DFT-r2SCAN predicts that an O vacancy binding two H atoms in amorphous In-Ga-Zn-O (In:Ga:Zn = 4:1:1) (remark: a learned potential made the glass; not checked against measurements) has a standard deviation over sites of the reaction energy per H for filling the vacancy from H₂ gas, charge state +2 empty and 0 filled, Fermi level at the CBM of 0.35 eV.
DD-PBE0 gives V_O + 1H defect complex in low-density a-InGaZnO₄, ρ = 4.75 g cm⁻³ (remark: a learned potential made the glass; not checked against measurements) a standard deviation over sites of the reaction energy per H for filling the vacancy from H₂ gas, charge state 0 empty and +1 filled, Fermi level at the CBM of 0.50 eV and a standard deviation over sites of the reaction energy per H for filling the vacancy from H₂ gas, charge state +2 empty and +1 filled, Fermi level at the CBM of 0.48 eV.